First-principles data

- MnSb2Te4 in P-1, In substituting for Mn (InMn) (site 2 of 2), 1 out of 4: PBEsol (remark: not the ground state) substitution energy -0.5 eV
- intermetallic Ru4Pt3 in I4/mmm: PET-MAD-S 1.6 (machine-learned potential) average volume per atom 14 Å3/atom
- NiAs-type ScTe in P63/mmc: HSE06 electronic DOS in a window of about ±0.4 eV centered on the Fermi energy 0.518 states/eV per atom
- titanium ruthenium cobalt silicide (Ti2RuCoSi2) in Pmn21: PET-OMat-S (machine-learned potential) compression modulus 183 GPa
- Mg8PSe7 in Imma, middle dopant–dopant configuration: r2SCAN total magnetization of the cell 2 μ_B, maximum site-projected spin moment 0.488 μ_B, pair association energy (negative favors association) -0.034 eV
- yttrium copper aluminum germanide (Y3CuAl3Ge2) in P-62m, (10-10) surface, d_slab = 18.1 Å: r2SCAN (remark: doubtful: it includes the strain energy of another functional's geometry) E_surf 1.2 J m⁻²
- BrEuH in P4/nmm: LDA (VWN) maximum site-projected spin moment 6.832 μ_B
- intermetallic Ca6Zn5Sn in Immm, (001) surface, d_slab = 7.7 Å: r2SCAN avg. NN distance r_NN 3.124 angstrom, film thickness measured between the outermost atomic centers 5.337 angstrom, minimum distance between any two atoms 3.033 angstrom
- hafnium tungsten carbide (HfW2C2) in R-3m, neutral W self-interstitial (W_i), supercell size: 35 atoms, reference: pure elements: r2SCAN (remark: doubtful) defect formation enthalpy ΔH_f 6.8 eV
- As2Mo2P in Cm: r2SCAN-L electronic DOS in a window of about ±0.4 eV centered on the Fermi energy 0.425 states/eV per atom
- indium bismuth selenide (In3Bi3Se8) in R-3m, Ge substituting for Bi (GeBi), 1 out of 6: PBEsol electronic DOS in a window of about ±0.4 eV centered on the Fermi energy 0.209 states/eV per atom
- Al3Ge2O14SbSr3 in P321, Na substituting for Sr (NaSr), 1 out of 6: PBEsol total magnetization of the cell 1 μ_B, maximum site-projected spin moment 0.094 μ_B
- Ti2TaMo6 in C2/m: r2SCAN electronic DOS in a window of about ±0.2 eV centered on the Fermi energy 0.834 states/eV per atom
- intermetallic Ti4Co5Cu in P4/mmm: PET-OMat-S (machine-learned potential) elastic stiffness coefficient c44 71.53 GPa, isotropic Poisson ratio (VRH) 0.324
- cesium sodium tantalum selenide (CsNa2TaSe4) in I-42m: WC (remark: doubtful: it includes the strain energy of another functional's geometry) ΔH_f -1.0 eV/atom
- Pb7S2Se2Te3 in P-1, (100) surface, d_slab = 8.9 Å: AM05 CBM depth below vacuum 3.9 eV
- magnesium manganese oxide (MgMn2O8) in P-3m1, 2D sheet, number of layers: 3: rVV10 energy of cleavage 0.3 J m⁻²
- ThNpO2Se2 in Imma: r2SCAN+SOC maximum site-projected spin moment 2.998 μ_B, highest atom-resolved orbital moment m_L in absolute value 1.313 μ_B
- indium selenide (In2Se) in P63/mmc, Pb substituting for In (PbIn), 1 out of 16: r2SCAN lattice constant a 4.037 angstrom, unit-cell parameter c 11.71 angstrom, doped-site bond distance d_avg, averaged over the 7 nearest neighbours 3.265 angstrom, relative change in volume per atom -2.014 %
- CaNi3Cu2 in P6/mmm, Au substituting for Ni, 1 in 18: PBEsol electronic DOS in a window of about ±0.4 eV centered on the Fermi energy 0.911 states/eV per atom
- barium silver silicide (BaAgSi) in P63/mmc, (11-20) surface, d_slab = 10.9 Å: HSE06 WF 3.1 eV
- Pt5Cu3 in R-3m, neutral Pt vacancy (site 2 of 3), 32-atom cell, Cu-rich: r2SCAN defect formation enthalpy ΔH_f 1.2 eV
- fcc Ru, (110) surface, d_slab = 4.0 Å: PBEsol E_surf 3.2 J m⁻²
- scandium indium selenide (Sc2InSe) in R-3m: LDA electronic DOS in a window of about ±0.4 eV centered on the Fermi energy 0.532 states/eV per atom